Simulation summary

GGA-PBE gives cubic lithium bismuthide (Fm-3m, no. 225) a formation enthalpy of -0.54 eV/atom. When it is measured, the formation enthalpy is -230 kJ/mol.

vdW-DF-C09 predicts that Ru4GeC3 (R3m) (remark: doubtful: it includes the strain energy of another functional's geometry) has a formation enthalpy of 0.53 eV/atom.

GGA-PBEsol predicts that P2S5 (Fdd2) has an average electron effective mass of 0.63 m_0.

HSE06@PBE predicts that Rb2O6IBr (R3m, no. 160) (+1% biaxial strain in the (10-10) plane) has a calculated band gap Eg of 4.67 eV.

LDA gives Al6NAs5 (P3m1, no. 156) an average volume per atom of 20.3 A^3/atom.

rVV10 predicts that Ge5C7 (P3m1) (-1% biaxial strain in the (0001) plane) has an ε⊥ (normal to the (0001) plane) of 0.084 %.

SCAN predicts that ordered AuAl1.25Ga0.75 (P-42m, no. 111) (P-42m order with 42% unlike pairs) (remark: doubtful: it includes the strain energy of another functional's geometry) has a relative energy vs. P-43m ordering of 10.58 meV/atom.

GGA-PBEsol predicts that intermetallic SrAg2Zn2 (I4/mmm, no. 139) has an average DOS within approximately ±0.2 eV of the Fermi level of 0.454 states/eV per atom.